{"compound": "Ta3Ag2", "system": "(110) film, about 7 Å thick, with Cu for the outermost Ag", "method": "HSE12s", "density of states N(E) averaged over approximately E_F ± 0.2 eV [states/eV per atom]": 0.536}
{"compound": "Au2GaSn2", "space_group": "Cmc2_1", "system": "(010) slab, 13.0 Å thick film", "method": "HSE06", "density of states N(E) averaged over approximately E_F ± 0.2 eV [states/eV per atom]": 0.259}
{"compound": "Ag4Al3", "space_group": "R3m", "system": "(11-20) slab, 7.3 Å thick film", "method": "LDA", "remark": "doubtful", "density of states N(E) averaged over approximately E_F ± 0.2 eV [states/eV per atom]": 0.391}
{"compound": "Hf3Ti2In", "space_group": "Cmmm", "system": "(010) slab, 19.8 Å thick film", "method": "LDA", "density of states N(E) averaged over approximately E_F ± 0.2 eV [states/eV per atom]": 1.508}
{"compound": "Zr5C4N", "space_group": "Immm", "system": "(010) slab, 4.6 Å thick film", "method": "PBEsol", "density of states N(E) averaged over approximately E_F ± 0.2 eV [states/eV per atom]": 0.306}
{"compound": "Pd3Te2", "space_group": "Ibam", "system": "(010) slab, 5.5 Å thick film", "method": "PBEsol", "density of states N(E) averaged over approximately E_F ± 0.2 eV [states/eV per atom]": 0.615}
{"compound": "TiMo8", "space_group": "C2/m", "system": "(010) slab, 4.4 Å thick film", "method": "N12", "density of states N(E) averaged over approximately E_F ± 0.2 eV [states/eV per atom]": 1.123}
{"compound": "La3Pt2NiZnSn2", "space_group": "Amm2", "system": "(110) slab, 7.8 Å thick film", "method": "PBEsol", "remark": "doubtful: the average over energy may be far from the value at the Fermi level itself, and can even change the other way", "density of states N(E) averaged over approximately E_F ± 0.2 eV [states/eV per atom]": 0.599}
{"compound": "ordered Sn0.25Ge0.75", "space_group": "R-3", "method": "HSE06", "density of states N(E) averaged over approximately E_F ± 0.2 eV [states/eV per atom]": 0.160}
{"compound": "Mo2C", "space_group": "R-3m", "method": "LDA", "density of states N(E) averaged over approximately E_F ± 0.2 eV [states/eV per atom]": 0.558, "Fermi-surface average of v_F [10⁵ m/s]": 5.366}
{"compound": "Pt2Ni", "space_group": "I4/mmm", "system": "(001) slab, 5.5 Å thick film", "method": "HSEsol", "remark": "doubtful: the cells may be in different spin or electronic states, so their differences needn't come from the stated change", "density of states N(E) averaged over approximately E_F ± 0.2 eV [states/eV per atom]": 0.329, "spin polarization around the Fermi energy [%]": -10.66, "maximum atom-resolved spin moment [μB]": 1.418}
{"compound": "Au4InGa2", "space_group": "R-3m", "system": "(10-11) slab, 10.9 Å thick film", "method": "PBEsol", "density of states N(E) averaged over approximately E_F ± 0.2 eV [states/eV per atom]": 0.329}